r2SCAN+rVV10 + harmonic transition-state theory on rescaled rev-vdW-DF2 geometries and vibrations predicts that inward diffusion of N at the Al/Ni-terminated NiAl(110) surface (the most weakly bound atom of an adsorbed layer of 10.0 N atoms/nm² (7 per cell), with the others left on the surface, from its most stable site up to 2.15 Å deep to that 2.15 to 4.3 Å deep) (remark: not checked against measurements; the layer reconstructs the surface, and other reconstructions may be lower) has a log10 of the rate constant in s⁻¹ (200 °C) of 8.8, a log10 of the rate constant in s⁻¹ (300 °C) of 9.6 and a log10 of the rate constant in s⁻¹ (400 °C) of 10.1.